Simulation summary

At the optB88-vdW//r2SCAN+rVV10 level, the reaction Ru(tmm)(CO)3 → C7H5O3Ru* + H* (by C-H scission; Ru(tmm)(CO)3 = tricarbonyl(trimethylenemethane)ruthenium) at a full inhibitor layer of butanal (bound by butanal → C4H7O* + ½ H2; 6.1 per nm²), less one molecule per cell, on clean (0001) facet of Co (1.47 nm² of surface per supercell) (remark: not checked against measurements; an unconfirmed saddle; the inhibitors move aside, over an unknown barrier; the reference layer relaxed to a lower form; the top may be a constrained point on the way into the layer) shows a transition-state level, with the zero of energy at the separated reactants of 1.67 eV, an activation energy from the adsorbed state of 2.16 eV and a transition-state destabilization by the inhibitor (positive if raised), inhibited minus uninhibited surface at their respective best sites of 3.63 eV.

According to rev-vdW-DF2//r2SCAN+rVV10, the reaction Ru(dmpd)2 → C14H21Ru* + H* (by C-H scission; Ru(dmpd)2 = bis(2,4-dimethylpentadienyl)ruthenium) at a full inhibitor layer of butanethiol (bound by BuSH → C4H9S* + ½ H2; 6.1 per nm²) on bare Cu(111) (1.48 nm² cell) (remark: not checked against measurements; a surface atom is drawn up, over an unknown barrier; from a constrained structure, not a true saddle) has a transition-state level, with the zero of energy at the separated reactants of 4.64 eV, an activation energy from the adsorbed state of 5.02 eV and a transition-state destabilization by the inhibitor (positive if raised), inhibited minus uninhibited surface at their respective best sites of 4.22 eV.